First-principles data

Crystal, System, Theory, Remark, Result
SiF2 adsorbed on the hydroxylated anatase TiO2 (001) surface (4.7 terminal OH nm⁻²), "coverage 0.78 per nm², intact", r2SCAN+rVV10, "the gap nearly closes, so it's sensitive to the cell and method; the real surface's reconstruction is left out; a bond of the surface opens", shortest bond from adsorbate Si to surface O 1.71 Å; largest change in Si-F bond length on adsorption -0.018 Å
"SiBr4 on a (2×2)-O overlayer at hcp hollows on Ru(0001), θ_O = 1/4 ML", "coverage 0.99 per nm², intact", vdW-DF2, "at best metastable, as a reacted form is lower in r2SCAN+rVV10", shortest bond from adsorbate Si to surface O 1.70 Å
"amorphous SiO2 bearing 4.1 OH per nm², with adsorbed SiF2", "coverage 0.69 per nm², intact", r2SCAN+rVV10, "one small patch, and a learned potential made the glass; the surface is metastable, as it has a lower form; at best metastable, as a reacted form is lower in r2SCAN+rVV10", "shortest bond from adsorbate Si to surface O 2.02 Å; shortest hydrogen bond (O-H···F, from the surface's H to the acceptor) 1.87 Å; largest change in Si-F bond length on adsorption 0.077 Å"
"SiCl4 adsorbed on hydroxylated MgO(111), with 13.1 bridging OH per nm²", "coverage 1.09 per nm², intact", r2SCAN+rVV10, a bond of the surface opens, "shortest bond from adsorbate Si to surface O 1.68 Å; shortest hydrogen bond (O-H···Cl, from the surface's H to the acceptor) 2.26 Å; largest change in Si-Cl bond length on adsorption 0.269 Å"
SiCl4 on hydroxylated wurtzite-phase ZnO(0001) carrying 5.6 μ-OH groups per nm², "coverage 0.92 per nm², intact", r2SCAN+rVV10, "the slab has an unscreened polarization field; at best metastable, as a reacted form is lower in r2SCAN+rVV10; a bond of the surface opens", "shortest bond from adsorbate Si to surface O 1.69 Å; shortest hydrogen bond (O-H···Cl, from the surface's H to the acceptor) 2.33 Å; largest change in Si-Cl bond length on adsorption 0.214 Å"
SiH2I2 adsorbed on amorphous InGaZnO4 with 6.9 OH per nm², "coverage 0.86 per nm², intact", r2SCAN+rVV10, "one small patch, and a learned potential made the glass; the surface is metastable, as it has a lower form; at best metastable, as a reacted form is lower in r2SCAN+rVV10", "shortest bond from adsorbate Si to surface O 1.90 Å; shortest hydrogen bond (O-H···I, from the surface's H to the acceptor) 2.81 Å; largest change in I-Si bond length on adsorption 0.254 Å; largest change in Si-H bond length on adsorption -0.005 Å"
"amorphous Al2O3 bearing 7.2 OH per nm², with adsorbed SiF2", "coverage 0.90 per nm², intact", r2SCAN+rVV10, "one small patch, and a learned potential made the glass; the surface is metastable, as it has a lower form; a bond of the surface opens", "shortest bond from adsorbate Si to surface O 1.85 Å; shortest hydrogen bond (O-H···F, from the surface's H to the acceptor) 1.97 Å; largest change in Si-F bond length on adsorption 0.084 Å"
SiH3 adsorbed on amorphous HfO2 with 6.7 OH per nm², "coverage 0.84 per nm², intact", r2SCAN+rVV10, "one small patch, and a learned potential made the glass", shortest bond from adsorbate Si to surface O 1.65 Å; largest change in Si-H bond length on adsorption 0.007 Å